We ran r²SCAN on Mg4LaSi3 (P4/mmm) and found that its density is 3.112 g/cm³, its mean distance to the nearest neighbour is 2.709 Å, its lattice constant a is 4.455 Å, its lattice constant c is 8.613 Å and its mean distance from the Si site to its first shell of neighbours is 2.650 Å. When Ti3Te4 (R-3m) is calculated with r2SCAN+rVV10, the density is 5.896 g/cm³, the mean distance to the nearest neighbour is 2.798 Å, the lattice constant a is 3.933 Å, the lattice constant c is 41.26 Å and the mean distance from the Ti site to its 6 nearest neighbours is 2.848 Å. When ScInZr2O4 (Cmmm) is calculated with r²SCAN, the density is 6.393 g/cm³, the mean distance to the nearest neighbour is 2.183 Å, the lattice constant a is 6.801 Å, the lattice constant b is 10.15 Å, the lattice constant c is 3.056 Å and the mean distance from the O site to its 6 nearest neighbours is 2.384 Å. We ran r²SCAN on Sc2TiZn6 (P6/mmm) and found that its density is 5.980 g/cm³, its mean distance to the nearest neighbour is 2.604 Å, its lattice constant a is 7.421 Å, its lattice constant c is 3.086 Å and its mean distance from the Ti site to its 14 nearest neighbours is 2.921 Å. When Ca2SCl2 (P-3m1) is calculated with r2SCAN+D3(BJ), the density is 2.397 g/cm³, the mean distance to the nearest neighbour is 2.752 Å, the lattice constant a is 4.054 Å, the lattice constant c is 8.912 Å and the mean distance from the Ca site to its 6 nearest neighbours is 2.791 Å. We ran HSE06 on B1 yttrium nitride (+1.5% uniaxial deformation along [001]) and found that its density is 5.825 g/cm³, its mean distance to the nearest neighbour is 2.433 Å, its shortest distance from N to its first shell of neighbours is 2.433 Å, its longest distance from N to its first shell of neighbours is 2.477 Å and its mean transverse strain is -0.308 %. Measurements on unstrained YN (Fm-3m) find a density of 5.89 g/cm³ (X-ray density). When Sc6YBiO12 (R-3) is calculated with HSE06, the density is 4.873 g/cm³, the mean distance to the nearest neighbour is 2.074 Å, the lattice constant a is 9.059 Å, the lattice constant c is 10.93 Å and the mean distance from the Bi site to its 6 nearest neighbours is 2.281 Å. When Ca2Ag3AuIn2 (P-4m2) is calculated with r²SCAN, the density is 8.059 g/cm³, the mean distance to the nearest neighbour is 3.013 Å, the lattice constant a is 4.940 Å, the lattice constant c is 7.010 Å, the mean distance from Ag to its 8 nearest neighbours is 3.031 Å and the mean distance from Au to its 8 nearest neighbours is 3.022 Å.